| formula | symmetry | system | functional | result |
|---|---|---|---|---|
| CdP2 | Pna21 | Cd 3d5/2 core level | HSE06 | electron binding energy with the valence band edge E_v taken as zero 401.95 eV |
| MnAu4 | I4/m | - | r²SCAN | single-axis rms displacement u_rms (Mn, 298 K) 0.096 Å; single-axis rms displacement u_rms (Au, 298 K) 0.094 Å |
| AgCuCr4Se8 | #216 | at 300 K | r²SCAN | median free path of the heat carriers 85 nm; median v_g (heat carriers) 1.9 km/s; median relaxation time τ of the heat carriers 33 ps |
| Sr3FeSbO7 | #107 | - | r²SCAN+U and HSE06 | frequency of the most intense IR-active phonon 296 cm⁻¹; highest infrared intensity among the vibrational modes 1560 km/mol; total IR intensity 9501 km/mol; frequency of the highest polar LO mode 803 cm⁻¹ |